Relaxed structures from a DFT study of these cases:
- a C vacancy near the interface of SiO2 on the polar faces of 4H-SiC
- a C vacancy with 4 N in place of 4 Si beside it near the interface of SiO2 on the polar faces of 4H-SiC

They can include metastable forms and reference structures, such as a clean host or a free molecule. Learned potentials proposed many of the starting structures, and made any amorphous part.

A periodic cell (C90H8N4O63Si116, charge +5, net moment 1 μB), relaxed in HSE06:
281
Lattice="11.0972 0 0 -0.4268 11.089 0 -0.8096 0.6209 25.9901" pbc="T T T"
C 4.038 4.656 0.541
C 4.921 1.653 0.669
C 0.922 5.299 0.724
C 6.16 6.881 0.733
C 3.159 7.648 0.65
C 8.273 9.056 0.728
C 10.841 0.134 0.796
C 7.949 1.066 0.752
C 1.872 2.402 0.788
C 9.995 3.056 0.817
C 7.01 3.909 0.808
C 9.191 6.048 0.782
C 0.181 8.319 0.836
C 5.296 9.838 0.808
C 2.308 10.589 0.789
Si 3.616 2.915 1.24
Si 2.752 5.894 1.2
Si 5.72 5.155 1.316
Si 7.021 10.351 1.283
Si 1.444 0.68 1.399
Si 6.576 2.189 1.363
Si 0.577 3.575 1.41
Si 8.721 4.305 1.41
Si 7.838 7.38 1.384
Si 4.869 8.114 1.352
Si 1.899 8.855 1.368
Si 9.97 9.535 1.403
Si 4.023 11.067 1.373
Si 9.616 1.373 1.52
Si -0.216 6.654 1.489
C 3.603 2.916 3.187
C 5.71 5.139 3.226
C 2.732 5.866 3.158
C 4.864 8.098 3.249
C 7.019 10.332 3.218
C 1.446 0.689 3.292
C 6.575 2.171 3.264
C 0.602 3.627 3.295
C 8.719 4.376 3.29
C -0.238 6.593 3.323
C 7.868 7.338 3.262
C 1.894 8.829 3.269
C 9.986 9.543 3.292
C 4.021 11.059 3.271
C 9.578 1.406 3.366
Si 3.161 1.195 3.845
Si 5.294 3.413 3.829
Si 2.326 4.143 3.821
Si 4.434 6.373 3.843
Si 6.158 0.446 3.865
Si 0.182 1.909 3.943
Si 8.275 2.648 3.903
Si 10.428 4.859 3.909
Si 7.421 5.614 3.87
Si 1.49 7.1 3.877
Si 9.565 7.833 3.915
Si 6.576 8.598 3.856
Si 3.595 9.335 3.882
Si 0.602 10.047 3.901
Si 8.706 10.768 3.923
C 6.151 0.436 5.789
C 3.151 1.19 5.778
C 0.158 1.908 5.833
C 8.257 2.646 5.812
C 5.29 3.41 5.757
C 2.33 4.136 5.768
C 10.429 4.859 5.796
C 7.422 5.611 5.772
C 4.436 6.384 5.762
C 1.484 7.088 5.78
C 9.57 7.819 5.797
C 6.575 8.588 5.766
C 3.593 9.342 5.808
C 0.604 10.045 5.807
C 8.698 10.765 5.812
Si 6.542 2.157 6.34
Si 3.603 2.897 6.276
Si 1.439 0.683 6.411
Si 9.525 1.397 6.422
Si 0.619 3.632 6.389
Si 8.71 4.376 6.382
Si 5.704 5.151 6.359
Si 2.756 5.862 6.394
Si -0.231 6.591 6.383
Si 7.849 7.345 6.377
Si 4.878 8.115 6.409
Si 1.893 8.818 6.409
Si 9.99 9.542 6.416
Si 7 10.289 6.435
Si 4.019 11.069 6.355
C 1.446 0.704 8.321
C 9.46 1.397 8.311
N 3.766 2.724 8.266
C 0.692 3.611 8.277
C 8.706 4.33 8.261
C 5.674 5.134 8.258
C 2.77 5.789 8.303
C -0.217 6.582 8.26
C 7.841 7.337 8.254
C 4.868 8.166 8.324
C 1.932 8.823 8.303
C 9.997 9.544 8.301
C 6.987 10.297 8.34
C 4.472 0.232 8.398
C 6.276 2.106 8.358
C 4.864 1.665 8.454
Si 6.933 3.9 8.837
Si 9.145 6.118 8.837
Si 1.967 2.383 8.923
Si 10.031 3.08 8.859
Si 4.038 4.538 8.916
Si 1.042 5.348 8.917
Si 6.138 6.886 8.909
Si 3.205 7.568 8.937
Si 0.192 8.312 8.915
Si 8.285 9.044 8.932
Si 10.358 11.278 8.928
Si 7.722 0.916 9.029
Si 5.298 9.92 9.035
Si 2.288 10.576 8.951
N 7.035 4.075 10.539
C 10.047 3.062 10.712
C 9.172 6.102 10.68
N 2.096 10.461 10.682
C 2.098 2.477 10.847
C 3.953 4.381 10.849
C 1.043 5.332 10.821
C 6.117 6.835 10.79
C 3.205 7.556 10.835
C 0.204 8.271 10.798
C 8.339 8.977 10.817
C -0.716 11.298 10.802
C 7.713 0.877 10.983
Si 8.707 4.35 11.038
C 5.33 9.916 10.982
Si 1.484 0.636 11.34
Si 5.795 5.034 11.322
Si 0.596 3.627 11.44
Si -0.265 6.551 11.405
Si 7.881 7.247 11.414
Si 1.895 8.82 11.362
Si 10.04 9.517 11.415
Si 9.508 1.413 11.5
N 3.365 3.089 11.521
Si 2.732 5.819 11.459
Si 4.898 8.106 11.514
Si 7.12 10.161 11.544
C 6.468 1.097 11.902
C 5.05 11.14 11.909
C 3.773 2.691 12.713
C 8.681 4.256 12.753
C 1.502 0.631 13.153
C 6.611 1.927 13.225
C 5.832 4.996 13.157
C 1.944 8.822 13.217
C 4.231 10.956 13.24
C -0.268 6.474 13.316
C 7.921 7.181 13.305
C 10.071 9.5 13.277
C 9.609 1.386 13.443
C 0.528 3.581 13.375
C 2.786 5.821 13.373
C 4.966 7.981 13.421
C 7.117 10.152 13.426
Si 5.386 3.282 13.641
Si 3.234 1.035 13.666
Si 8.328 2.767 13.785
Si 10.091 4.733 13.82
Si 7.611 5.355 13.769
Si 4.594 6.219 13.902
Si 1.42 7.161 13.881
Si 9.611 7.763 13.88
Si 0.666 10.025 13.852
Si 0.261 1.814 13.972
Si 6.723 8.432 14.042
Si 3.64 9.185 13.978
Si 8.796 10.693 13.992
Si 5.837 11.389 14.125
Si 1.787 4.56 14.207
C 8.625 4.282 15.084
O 3.076 1.106 15.303
O 5.203 3.387 15.262
H 1.316 7.264 15.33
O 4.864 5.992 15.482
O 9.586 7.891 15.495
O 0.817 10.252 15.462
O 0.567 1.671 15.59
O 3.38 8.979 15.585
O 8.827 10.455 15.606
O 7.053 8.48 15.655
O 5.672 11.439 15.701
O 1.591 4.691 15.773
Si 1.716 0.586 16.123
H 8.609 4.301 16.169
Si 8.548 8.952 16.188
Si 5.072 4.62 16.346
O 2.574 6.785 17.044
H 10.479 1.752 17.144
O 3.706 4.366 17.148
Si 3.16 8.308 17.091
Si 2.337 5.208 17.188
Si 6.257 0.759 17.261
O 7.475 1.81 17.333
O 6.21 4.841 17.446
O 1.849 0.439 17.71
O 4.624 8.279 17.729
O 8.823 8.927 17.735
O 4.894 1.491 17.762
O 10.042 1.463 17.947
O 2.11 9.114 18
O 6.145 10.456 18.016
Si 8.665 2.154 18.387
O 8.844 3.774 18.448
O 1.551 4.712 18.481
O 8.998 6.47 18.699
Si 5.635 9.075 18.703
Si 1.52 10.347 18.883
Si 8.442 7.967 18.977
Si 5.854 4.939 19.079
O 6.83 8.059 19.064
Si 4.489 2.182 19.189
O 2.921 2.569 19.295
H 4.849 5.971 19.324
Si 8.715 5.052 19.441
O 5.337 3.488 19.506
O 0.082 10.095 19.562
Si 1.88 3.71 19.747
O 8.191 1.511 19.789
O 7.186 5.186 19.941
O 4.854 9.483 20.037
O 2.523 10.63 20.133
O 0.489 3.049 20.228
O 4.954 1.111 20.288
O 9.126 8.582 20.282
O 9.699 4.843 20.695
Si 4.056 10.715 20.687
Si -0.951 9.732 20.767
O 2.457 4.598 20.994
Si 8.679 1.164 21.285
Si -0.562 3.614 21.337
O 9.27 10.99 21.278
O 9.527 2.454 21.795
O 1.072 6.695 21.783
O -0.147 9.068 22.017
O 7.352 0.902 22.207
Si 1.632 5.24 22.232
O 4.503 10.66 22.244
O 0.353 4.256 22.539
Si 0.224 7.686 22.733
Si 5.616 11.52 23.059
O 9.976 6.864 23.221
O 2.479 5.501 23.594
O 5.219 1.565 23.847
O 1.145 7.962 24.052
O 8.81 4.5 24.154
O 4.146 3.725 24.277
O 3.943 8.223 24.312
O 6.705 8.24 24.344
O 6.15 10.656 24.319
O 2.61 1.627 24.406
O 9.751 2.061 24.368
Si 9.588 5.906 24.434
O 5.065 6.016 24.36
O 2.397 10.157 24.383
O 8.711 10.393 24.38
O -0.007 11.267 24.375
Si 3.671 5.19 24.629
Si 4.083 2.217 24.75
Si 5.317 7.539 24.838
Si 2.439 8.597 24.768
Si 7.311 9.696 24.846
Si 1.495 11.357 24.92
Si 9.626 11.651 24.908
Si 8.774 3.138 25.07
O -0.135 5.772 25.345
O 7.423 2.168 25.375
O 8.598 6.802 25.417
H 0.977 3.027 25.683
H 6.227 4.517 25.703
H -0.646 8.886 25.731
H 4.456 10.47 25.705
